compound	case	method	remark	result
substitutional Ta on the Rh site at the Σ3 (111)[11̄0] symmetric tilt grain boundary of CsCl-type RhAl	substituting on the most compressed Rh site, one solute atom per 0.61 nm²	DFT-r2SCAN	not checked against measurements	energy of the segregated solute minus that of the solute on a substitutional site in bulk RhAl -0.82 eV
Ni substituting for Al at the coincidence interface of RhAl(110) with O-terminated α-quartz SiO2(0001)	one solute atom per 1.25 nm², matched at 10:6 surface cells, rotated by 0°, SiO2 strained by 0.9% and -1.1%	DFT-r2SCAN	not checked against measurements; an idealized interface, with no sites tried inside the SiO2; the partner has distorted	solute binding energy at the most stable site relative to a substitutional site in bulk RhAl, negative if bound 0.58 eV